Calculated properties

Q: What does DFT (LDA) give for polar orthorhombic (Pca2_1) Hf0.5Zr0.5O2, Al on 12.5% of cation sites, Ce on 6.25% of cation sites, compensating O vacancies on 3.12% of O sites (zero stress, one Hf13Zr13Al4Ce2O62 SQS supercell, best unconstrained minimum-energy path found for switching 32 f.u.) (remark: not checked against measurements)?
A: The barrier height for polarization switching is 56.8 meV per formula unit.

Task: estimate the DFT-r2SCAN result for a Ga atom (bonded to 4 O; 3.50 Å from the defect) at an O vacancy holding one H (charge +1; as H on metal; the missing O was bonded to 3 Ga; nearest metals Ga at 1.7 Å, Ga at 2.5 Å, Ga at 2.6 Å, Ga at 3.6 Å and Ga at 3.6 Å) in amorphous Ga2O3 (remark: such values missed their lab check; a learned potential made the glass; includes a lasting rearrangement of the glass).
Answer: ⁷¹Ga NMR quadrupolar coupling parameter C_Q -36.4 MHz and electric field gradient asymmetry parameter 0.48

Task: estimate the RPBE//rev-vdW-DF2 result for the reaction CH3* → CH2* + H* on Si-terminated ZrSi2(021) (axes c < a < b) (remark: not checked against measurements).
Answer: surface reaction energy ΔE, each adsorbate in its own cell 0.39 eV

Q: What does a collision-limit estimate on r²SCAN-D4//PBE0-D3(BJ) give for the gas-phase reaction NbMe5 → NbMe4 + Me (remark: not checked against measurements)?
A: The log10(k∞,max/s⁻¹) at 200 °C is -1.5, the log10(k∞,max/s⁻¹) at 300 °C is 2.0 and the log10(k∞,max/s⁻¹) at 400 °C is 4.5.

Q: What does DFT-r2SCAN give for a Na-for-Hf substitution in triclinic ordered Hf0.5Zr0.5O2 (P-1, triclinic) (ordered phase of the alloy) (remark: this charge state isn't settled)?
A: The shortest Na–O separation, defect charge -3 is 2.19 Å and the sodium displacement from the lattice site in the -3 charge state is 0.07 Å.

Task: estimate the B2GP-PLYP-D3(BJ)//ωB97X-D3(BJ) result for gaseous SiCl(OMe)3 (name: chlorotrimethoxysilane) (remark: not checked against measurements).
Answer: VIE 10.77 eV and adiabatic ionisation potential (AIP) 10.05 eV

Task: estimate the r²SCAN + Boltzmann transport with electron-phonon scattering result for tetragonal ScNiC2 (P4/nmm, tetragonal) (remark: this method missed its lab check; the phonons aren't converged).
Answer: phonon-limited electrical resistivity along a at 295 K 32.3 uOhm cm, ρc(295 K), phonon-limited 31.7 uOhm cm, resistivity due to phonon scattering at T = 295 K (1/σ_avg, with σ averaged over directions) 32.1 uOhm cm and electron mean free path λ at 295 K, from the ρλ product and the phonon-limited resistivity 4.11 nm

Q: What does r²SCAN+rVV10 give for the etch step (*O)(*Si)(*SiH)SiF + HF(g) + H2O(g) → (*O)(*SiH)SiF2 + *SiH + H2O(g) (HF breaking the Si-Si back bond, with H2O as the proton's relay; O inserted in one of its back bonds) on H-terminated Si(100)-(2×1) (one H per dimer atom) (simulation box with 1.18 nm² in-plane area) (remark: the saddle covers only a later part of the step)?
A: The zero-point energy correction to the barrier relative to the adsorbed reactant is -0.01 eV and the ΔE_ZPE of the transition state vs. separated reactants is 0.15 eV.

Q: What does DFT-r2SCAN give for an O atom (bonded to 3 In; 3.47 Å from the defect) at an O vacancy (charge +2; the missing O was bonded to 2 In and 1 Ga; nearest metals In at 2.5 Å, In at 2.6 Å, Ga at 2.9 Å, Ga at 3.1 Å and In at 3.5 Å) in a-InGaO (In:Ga = 3:1) (remark: such values missed their lab check; a learned potential made the glass)?
A: The ¹⁷O quadrupole coupling constant (C_Q) is 5.68 MHz and the electric field gradient asymmetry parameter is 0.72.

Task: estimate the r²SCAN+rVV10 result for zinc blende Al0.67Sc0.33N with Mg on 8.33% of the cation sites and O on 8.33% of the anion sites (stress-free, one quasi-random Al28Sc16Mg4N44O4 cell).
Answer: effective coordination number of Al 4.0, mean bond length at Al sites 1.909 Å, effective coordination number of Sc 4.0, mean bond length at Sc sites 2.066 Å, effective coordination number of Mg 4.0 and mean bond length at Mg sites 2.039 Å

Q: What does DFT-r2SCAN give for a Zn atom (bonded to 4 O at 1.93 to 2.03 Å) in amorphous oxide with a metal composition of In:Ga:Zn = 1:2:1 (pristine structure from quench run 3) (remark: such values missed their lab check; a learned potential made the glass)?
A: The zinc-67 quadrupolar coupling C_Q is 18.4 MHz and the electric field gradient asymmetry parameter is 0.43.

Task: estimate the transition-state theory on rev-vdW-DF2//r²SCAN+rVV10 result for the reaction Zr(NMe2)4 → C8H23N4Zr* + H* (by C-H scission, on the surface's metal atoms; Zr(NMe2)4 = tetrakis(dimethylamido)zirconium) at a full inhibitor layer of acetic acid (bound by AcOH → C2H3O2* + ½ H2; 5.6 per nm²) on TiN(100) (clean surface) (1.78 nm² surface unit cell, gas-phase pressure of 10 Pa) (remark: not checked against measurements; from a constrained structure, not a true saddle; its electronic state is in doubt; with estimated vibrations).
Answer: decadic logarithm of the rate coefficient in s⁻¹ for reaction out of the adsorbed state at 250 °C -20.7

Q: What does r²SCAN+rVV10 give for SO2/Cu(111), clean surface (intact molecule, surface coverage 1.14 nm^-2) (remark: this method missed its lab check)?
A: The adsorption energy (negative if bound) is -1.13 eV.

Task: estimate the RPBE result for Al (Fm-3m) (in shear on (111) along [-1-12], other stresses relaxed) (remark: the same calculation in r2SCAN missed its lab check; in r2SCAN an instability sets in before the peak).
Answer: theoretical strength in shear τth (first local maximum of the Cauchy stress) 4.66 GPa

Q: What does PBE0-D3(BJ)//ωB97X-D3(BJ) give for the gas-phase dissociative electron attachment e⁻ + Al(CH2Ph)Cl2 → Al(CH2Ph)Cl + Cl⁻ (remark: not checked against measurements)?
A: The minimum energy thermochemically required for the reaction at 0 K is 1.41 eV.

Q: What does a mean-field microkinetic model on rev-vdW-DF2 (worse than guessing on published processes) give for thermal ALD of Ir on Ir(111) using CpIr(C2H4)2 and N2H4 (doses: 10 Pa for 2 s then 100 Pa for 10 s, with 5 s purges) (remark: this model missed its lab check; the model has no sink for the precursor's carbon, so any that stays limits growth; no growth of Ir, with solid C favoured; that may be false, as this functional puts deposition too far uphill)?
A: The net growth per cycle of iridium at a deposition temperature of 100 °C is 0.00 atoms/nm² and the net growth per cycle of iridium at a deposition temperature of 300 °C is 0.00 atoms/nm².

Q: What does transition-state theory on optB88-vdW//r²SCAN+rVV10 give for the reaction HfCl4 → HfCl4* (between the inhibitors) at a full inhibitor layer of pivalic acid (bound by tBuCOOH → C5H9O2* + ½ H2; 3.8 per nm²), less one molecule per cell, on clean ruthenium (0001) surface (1.57 nm² surface unit cell, gas-phase pressure of 10 Pa) (remark: not checked against measurements; from a constrained structure, not a true saddle; the inhibitors move aside, over an unknown barrier; the top may be a constrained point on the way into the layer; with estimated vibrations)?
A: The decadic logarithm of the rate coefficient in s⁻¹ for reaction out of the adsorbed state at 250 °C is 5.5.

Q: What does PBE0-D3(BJ)/SMD//B3LYP-D4 give for the oxidation of the Ge–H bond in the germanium cluster model GeH(GeH3)2-H by HO2⁻ in water (3 additional explicit water molecules, 1 M etchant, single-step oxidation) (remark: this method missed its lab check; B3LYP-D4 and ωB97M-V disagree, so the saddle may be misplaced; ωB97M-V's barriers for Ge and SiGe are far above those from measured etch rates)?
A: The Δ‡G at 25 °C (greatest increase from the reactants or any preceding local minimum) is 108.7 kJ/mol and the base-10 logarithm of the per-bond Eyring rate in s⁻¹ at 25 °C and an etchant concentration of 1 mol L⁻¹ is -6.3.

Task: estimate the DFT (LDA) result for Be-doped rock-salt MgO (1 Be replacing Mg in 16 formula units) (coherent (001) epilayer on NbN substrate, SG Cm) (remark: not checked against measurements).
Answer: energy of the strained cell relative to the stress-free cell 77.7 meV per formula unit, mean in-plane stress (positive for tension) 12.0 GPa and applied biaxial strain (positive for tension) 5.11 %

Task: estimate the ωB97M-V//ωB97X-D3(BJ) result for NbO(NH2)3 → Nb(NH2)3 + O (gas phase) (remark: not checked against measurements; a structure keeps a stray imaginary mode).
Answer: bond dissociation energy at 0 K 7.82 eV

Q: What does PBEsol ΔSCF on HSE06 geometries give for a Si atom (bonded to 3 N at 1.69 to 1.78 Å and 1 Si at 2.31 Å; 2.5 Å from the defect's centre; 1.2 Å into the amorphous Si3N4 from the interface) at an N vacancy (charge -1; 3.3 Å into the amorphous Si3N4 from the interface) in a stack of Si3N4 on (001)-oriented Si (remark: atoms' shifts narrowly missed their lab check; one small model of the interface; the frozen core made Si's shifts 12% too large in test molecules; includes this model's interface dipole)?
A: The Si 2p binding energy minus its mean over interior atoms of the silicon without the defect is 0.82 eV, the initial-state part of ΔEB(Si 2p) w.r.t. the mean EB of interior sites in the Si with the defect absent is 0.06 eV and the Si 2p final-state shift, referenced to the mean peak position in the interior of the pristine Si is 0.76 eV.

Task: estimate the ωB97M-V/SMD//B3LYP-D4 result for the first transition state in the aqueous cleavage of the Si-C bond of Si(OH)3-CH=CH2 (a cluster model of a low-k film, as made or after a plasma) by acid hydrolysis with H3O⁺ (3 further explicit waters, etchant at 1 mol/L, direct path with no adduct; at this point: H transfer).
Answer: Wiberg bond index of the Si–C bond to the leaving group 0.53, IAO partial charge of the central Si 1.90 e and partial charge on the leaving carbon from intrinsic atomic orbital analysis -0.69 e

Task: estimate the DFT-r2SCAN result for an In atom (bonded to 5 O; 3.99 Å from the defect) at an O vacancy (charge 0; the missing O was bonded to 1 In, 1 Ga and 1 Zn; nearest metals Ga at 1.4 Å, Zn at 1.6 Å, In at 2.4 Å, Ga at 3.1 Å and In at 3.4 Å) in amorphous oxide with a metal composition of In:Ga:Zn = 1:3:2 (remark: such values missed their lab check, which had only other elements; a learned potential made the glass).
Answer: ¹¹⁵In quadrupolar coupling constant C_Q 192 MHz and electric field gradient asymmetry parameter 0.81

Q: What does DLPNO-CCSD(T)/CBS//B3LYP-D4 plus ωB97M-V/SMD solvation give for aqueous-phase Si–Br bond breaking induced by the OH⁻ ion in Si(SiH3)3–Br (model cluster for halogen-etched silicon) (reactants plus 3 explicit H2O, etchant conc. 1 M, direct non-adduct route) (remark: this method missed its lab check; the change with temperature is unreliable; rough, as its top isn't a saddle)?
A: The base-10 logarithm of the per-bond Eyring rate in s⁻¹ at 80 °C and an etchant concentration of 1 mol L⁻¹ is 4.3.

Task: estimate the optB88-vdW//rev-vdW-DF2 result for the reaction cyclo[CH2CH2CHCHCH]* → CpH* + H* on Si-terminated HfSi(210) (axes b < c < a) (remark: the same calculation in rev-vdW-DF2 missed its lab check).
Answer: forward activation barrier from the adsorbed reactant 0.60 eV

Q: What does RPBE//r²SCAN+rVV10 give for the reaction Al(NMe2)* + F* + Ga(NMe2)3(g) → Al(NMe2)2* + GaF(NMe2)2(g) at the added Al atom (originally bonded to 5 F) on α-AlF3(01-12) with an added AlF3 monomer (periodic surface cell, 1.92 nm² in area) (remark: not checked against measurements)?
A: The ΔE of ligand uptake is 0.56 eV.

Task: estimate the PBEsol (partly with r²SCAN force constants) + T-matrix and Boltzmann transport result for a Zr-for-Zn substitution in wurtzite zinc(II) oxide (q = +2, n_def = 1 × 10²⁰ cm⁻³, no scattering by free carriers) (remark: the same calculation in r2SCAN missed its lab check on dopants that give free carriers; the defect's scattering is probably a little low; the change in the bonds probably reaches beyond the atoms calculated).
Answer: average inverse phonon lifetime due to defects at 1.5 THz 64 ns⁻¹, average inverse phonon lifetime due to defects at 2 THz 38 ns⁻¹, average inverse phonon lifetime due to defects at 3 THz 41 ns⁻¹ and average inverse phonon lifetime due to defects at 4 THz 31 ns⁻¹

Q: What does optB88-vdW//rev-vdW-DF2 give for Mo(cyclo[C(CHCH3)CHCHCHCHCH])(PhEt) adsorbed on Mo(111) (PhEt: ethylbenzene) (remark: the same calculation in rev-vdW-DF2 missed its lab check)?
A: The formation energy relative to Mo(s), CH4(g) and H2(g) is 11.09 eV.

Q: What does r²SCAN+rVV10 give for a C atom (in C5H13O2Si; bonded to 2 H, C and Si) of the adsorbed product of the step O-H* + Si(nPr)(OMe)3 → O-Si(nPr)(OMe)2* + MeOH on a-SiO2 with OH coverage of 4.1 nm⁻² (adsorbed at a surface density of 0.69 × 10¹⁴ per cm²) (remark: one small patch, and a learned potential made the glass; the surface is metastable, as it has a lower form; the product may have lower forms)?
A: The r(C-H) is 1.10 Å, the carbon–carbon bond length is 1.54 Å, the r(C-Si) is 1.84 Å and the height z (z = 0 at the top heavy atom of the adsorbate-free surface) is 2.2 Å.

Q: What does DD-r²SCAN give for a N-site vacancy in wurtzite gallium(III) nitride (P6_3mc, hexagonal) (charge-state-specific ground-state geometry) (remark: not checked against measurements)?
A: The (3+/1+) transition level above the valence band is 0.52 eV, the rate of change with pressure of ET − EV for the (+3/+1) level is -40 meV/GPa and the pressure coefficient of the (+3/+1) transition level relative to the conduction band, as depth below the CBM is 78 meV/GPa.

Q: What does DFT-HSE06 give for a Ga-for-Al substitution in alpha-aluminum oxide (charge +1, spin 1/2, about C1 symmetry, nucleus: Ga with 5 O at 1.83 to 2.04 Å, part of the defect, 2.4 Å from the atom with the most spin) (remark: the isotropic part lacks core polarization)?
A: The gallium-69 contact hyperfine constant is -55.4 MHz and the b(⁶⁹Ga) (axial hf term, A∥ = a + 2b) is 1.47 MHz.

Task: estimate the scalar-relativistic LDA result for an isolated pair of neutral Sb and Tl atoms (lowest electronic state found, head-on collision, by centre-of-mass energy) (remark: not checked against measurements).
Answer: minimum approach distance at an energy of 300 eV 1.034 Å, minimum approach distance at an energy of 1000 eV 0.775 Å and minimum approach distance at an energy of 3000 eV 0.570 Å